At the PBEsol level, AuAg4 [I4/m] (at 10 GPa) (remark: without LO-TO splitting) shows a top zone-centre optical mode of 188 cm-1.
According to vdW-DF3-opt1, NaAgLiSb [P63mc] (remark: without LO-TO splitting) has a top zone-centre optical mode of 331 cm-1.
At the PET-OMat-S (machine-learned potential) level, BaPbTe2 [R-3m] (remark: without LO-TO splitting) shows a top zone-centre optical mode of 99 cm-1.
According to PBEsol, W4GaGe [P4/mmm] (remark: without LO-TO splitting) has a top zone-centre optical mode of 219 cm-1.
According to HSE06, TiMoN [P4/nmm] (remark: without LO-TO splitting) has a top zone-centre optical mode of 634 cm-1.
At the PET-MAD-S 1.6 (machine-learned potential) level, Cs2LiAg3F6 [C2] (remark: without LO-TO splitting) shows a top zone-centre optical mode of 444 cm-1.
According to PET-OMat-S (machine-learned potential), NbNi2Ga [Fm-3m] (with the lattice vectors of VNi2Ga) (remark: without LO-TO splitting) has a top zone-centre optical mode of 245 cm-1.
According to r2SCAN, Ti3Ir2NiAl3 [P-62m] (remark: without LO-TO splitting) has a top zone-centre optical mode of 378 cm-1.
According to r2SCAN, VWRhPt [Pmmm] (+3% shear strain between [100] and [001]) (remark: without LO-TO splitting) has a top zone-centre optical mode of 244 cm-1.
According to AM05, HfS [I4_1md] (remark: without LO-TO splitting) has a top zone-centre optical mode of 364 cm-1.
According to PBEsol, AgAlSe2 [R-3m] (remark: without LO-TO splitting) has a top zone-centre optical mode of 341 cm-1.
At the HSE06 level, Ga3AlP2Sb2 [Cmm2] (+1.5% [001] uniaxial strain) (remark: without LO-TO splitting) shows a top zone-centre optical mode of 389 cm-1.
According to r2SCAN, MgCu2SiS4 [I-42m] (+2.25% biaxial strain in the (001) plane, other dimensions held) (remark: without LO-TO splitting) has a top zone-centre optical mode of 477 cm-1.
At the r2SCAN level, La2Pd2PBiO2 [P4mm] (at 5 GPa) (remark: without LO-TO splitting) shows a top zone-centre optical mode of 396 cm-1.
At the r2SCAN level, CaCo2O6 [P-31m] (+2.25% [11-20] uniaxial strain) (remark: doubtful: the cells may differ in a second way, such as a distortion that only some of them made, so their differences needn't come from the stated change; without LO-TO splitting) shows a top zone-centre optical mode of 685 cm-1.
At the HSE06 level, Ta2V2GeSi [P4mm] (remark: without LO-TO splitting) shows a top zone-centre optical mode of 433 cm-1.
At the HSE06+D3(BJ) level, BiRhCl6 [C2] (with the lattice vectors of BiRhBr6) (remark: without LO-TO splitting) shows a top zone-centre optical mode of 312 cm-1.
At the PET-OMAD-S+D3(BJ) (machine-learned potential) level, TlNaTeBr4Cl2 [C2] (with the lattice vectors of KNaTeBr4Cl2) (remark: doubtful: it relaxed to a cell whose proportions differ from the given one's by over 8%; without LO-TO splitting) shows a top zone-centre optical mode of 244 cm-1.
According to r2SCAN, La2Pd2GeAs [P-6m2] (at 2 GPa) (remark: without LO-TO splitting) has a top zone-centre optical mode of 216 cm-1.
At the PET-MAD-S 1.6 (machine-learned potential) level, V2O [P-3m1] (with the lattice vectors of Ti2O) (remark: without LO-TO splitting) shows a top zone-centre optical mode of 383 cm-1.
At the PBEsol level, YZr4O9 [P1] (at 5 GPa) (remark: without LO-TO splitting) shows a top zone-centre optical mode of 671 cm-1.
At the PET-MAD-S 1.6 (machine-learned potential) level, NaYOsH6 [F-43m] (remark: without LO-TO splitting) shows a top zone-centre optical mode of 2035 cm-1.
According to PBEsol, PtRh2 [Cmcm] (remark: without LO-TO splitting) has a top zone-centre optical mode of 228 cm-1.
According to PET-OMat-S (machine-learned potential), Ba3SrTa2O9 [P-3m1] (+2.4% biaxial strain in the (10-10) plane) (remark: without LO-TO splitting) has a top zone-centre optical mode of 789 cm-1.